First-principles data

* CaGe₄O₉ (C2, #5), biaxial ε∥ = +0.5%, (010) plane: PBEsol average electron effective mass 0.34 m0
* Ba₃SrZn₃Br₁₄ (P31m, #157): PBEsol average electron effective mass 0.31 m0
* Hg₃PbTe₄ (P-43m, #215): HSE06 average electron effective mass 0.20 m0
* CS₂ (P4₂/mnm, #136): mTASK (remark: doubtful) average electron effective mass 2.10 m0
* ordered In₀.₅Ga₀.₅S₀.₅Se₀.₅ (Pmn2₁, #31), biaxial ε∥ = -2%, (001) plane: GLLB-SC average electron effective mass 0.34 m0
* YBiO₄ (I4₁/amd, #141), under biaxial strain of -2.4% in the (001) plane, other dimensions fixed: PBEsol average electron effective mass 0.23 m0
* GeS₂ (P4₂/nmc, #137), under 3 GPa: mTASK average electron effective mass 0.28 m0
* PtTe2O8 (C2/m): TM average electron effective mass 0.49 m0
* Cs2KRhF6 (Fm-3m): r2SCAN average electron effective mass 2.31 m0
* VS2H (R3m), on the lattice of TaS2H: optB88-vdW average electron effective mass 1.49 m0
* BaSnS₃ (Cmcm, #63): HSE06 average electron effective mass 0.20 m0
* 4H-SiC, +3% shear deformation between [1-100] and [11-20]: PBEsol average electron effective mass 0.34 m0; vs experimental value: unstrained SiC (4H, P63mc): electron mass = 0.36 m_e (conductivity)